Compound  Symmetry  System  Functional  Volume [Å³ per atom]
A15 V3Ga  -  -  MS2  13
CdPbP2  P-4m2, No. 115  at 2 GPa  PET-OMAD-S (machine-learned potential)  26
In4GaAl2P7  R3m, No. 160  +3% uniaxial strain along [11-20]  GFN1-xTB (tight binding)  25
Fe3NiN  Pm-3m, No. 221  at 4.5 GPa  GGA-PBEsol  10